DFT results

r2SCAN shifted to the HSE06 gap predicts that SrZnOSe (Pnma) has a refractive index at long wavelengths of 2.12, an electronic permittivity of 4.50, a refractive index at 589 nm of 2.21, a birefringence at long wavelengths of 0.143, a birefringence at 589 nm of 0.179 and a Abbe number of 17.

r²SCAN predicts that BaCu2Ga2Al (Cmcm, orthorhombic) has a states at the Fermi level of 0.23 per eV per atom.

r2SCAN+rVV10 gives FrAsH (C2/m, monoclinic) a distance to the next valence band of 1.87 eV.

r²SCAN predicts that Rb3Pr2NdO6 (C2/m) has a distance to the next valence band of 0.00 eV.

HSE predicts that KNpMoO6 (P-31c, trigonal) has a calculated band gap of 1.95 eV.

HSE predicts that KAgPS3 (C2/m, monoclinic) has a calculated least direct gap of 2.57 eV and a calculated band gap with spin-orbit coupling of 2.54 eV.

r²SCAN predicts that Sc2Mg3Al3 (Pm) has a reflectance (450 nm) of 55 %, a reflectance (550 nm) of 57 %, a reflectance (633 nm) of 59 % and a reflectance (650 nm) of 60 %.

r²SCAN gives Ag2Au3In2 (C2/m, monoclinic) a mean interband ε2 from 800 to 2500 nm of 51.

r²SCAN gives Y4CuGa12 (Im-3m, cubic) a reflectance (450 nm) of 69 %, a reflectance (550 nm) of 71 %, a reflectance (633 nm) of 71 % and a reflectance (650 nm) of 71 %.

r²SCAN gives MnRh6Sn (P4/mmm, tetragonal) a resistivity times mean free path along worst axis of 14.6 ×10⁻¹⁶ Ω m².

r²SCAN predicts that Mg3Ni2Si4 (C2/m, monoclinic) has an interband ε2 (3 eV) of 19 and an interband ε2 (5 eV) of 8.0.

r²SCAN predicts that Mn2CoGe (P4/mmm, tetragonal) has a colour CIELAB (L*) of 75, a colour CIELAB (a*) of 2, a colour CIELAB (b*) of 1 and a colour CIELAB (C*) of 2.